Calculated properties

## Sb4SeTe5 (space group Imm2, No. 44), at 4.5 GPa
r²SCAN results
length of lattice vector a: 4.142 Å
unit-cell parameter b: 6.095 Å
c-axis length: 22.63 Å
density ρ: 6.998 g/cc
nearest-neighbor distance averaged over all atoms: 2.984 Å
min. Se–1NN distance: 2.902 Å

## Mg2ScTaO6 (space group R3, No. 146)
PBEsol results
mh* (harmonic average over directions): 2.087 m_e
shear modulus (VRH average): 88.83 GPa
VRH-averaged elastic modulus E: 226.9 GPa
elastic constant C11: 301.9 GPa
elastic constant C12: 126.6 GPa

## KCdInCl6 (space group P312, No. 149), using the RbCdInCl6 cell parameters
PBEsol results
bulk modulus K: 13 GPa

## Pb3Cu2Zn2P4 (space group P-3m1)
r²SCAN results
DOS within ~0.4 eV of EF: 0.184 states/eV per atom

## Tl2CrFCl3 (space group Immm, No. 71)
PBEsol results
remark: doubtful: it relaxed to a cell whose proportions differ from the given one's by over 8%
magnetic moment: 0.6 μ_B/atom

## Mo2Ru3 (space group P3m1, No. 156), at 12 GPa
LDA results
DOS within ~0.2 eV of EF: 0.870 states/eV per atom

## Gd2Fe2O3Se2 (space group I4/mmm)
MACE-MPA-0 (machine-learned potential) results
remark: without LO-TO splitting
highest-frequency Γ mode without LO–TO splitting: 471 cm^-1

## Al2B6N5P3 (space group P3m1, No. 156), uniaxially strained by -2% along [1-100]
PBEsol results
V/N: 9 Å³ per atom

## TiMo3S2Te6 (space group P3m1, No. 156)
r²SCAN results
DOS within ~0.4 eV of EF: 0.263 states/eV per atom

## Y2MnPt3Si4 (space group P-4m2)
HSE06 results
formation energy: -0.9 eV atom⁻¹

## TiSn3S8 (space group R-3m, No. 166), (11-20) in-plane biaxial strain of -1%
PBEsol results
energy difference ΔE with respect to the unstrained lattice: 1.507 meV atom⁻¹
⟨σ∥⟩ (tension positive): -0.907 GPa

## Fe3Co3Pt2Ni2 (space group Pm, No. 6)
PBEsol results
V/N: 12 Å³ per atom

## V7Ru (space group I4/mmm, No. 139)
SOGGA11 results
DOS within ~0.2 eV of EF: 1.272 states/eV per atom

## CrIr3 (space group Pm-3m, No. 221), +1.5% axial strain along [111] at fixed cross-section
r2SCAN+SOC results
magnetic moment: 0.3 μ_B/atom

## La3Al15Hf5O37 (space group Cc, No. 9)
PBEsol results
remark: doubtful: the cell isn't fully relaxed
frequency of the lowest Γ-point optical mode (negative values denote imaginary frequencies): 56.00 cm^-1

## Sn3Ge7Pb6 (space group R3m)
r²SCAN results
V/N: 32 Å³ per atom